Within WC, MoSSe (space group No. 156) (remark: doubtful: it includes the strain energy of another functional's geometry) is found to have a configurational energy relative to the ordered P-6m2 structure containing 35% unlike pairs of -2.317 meV atom⁻¹.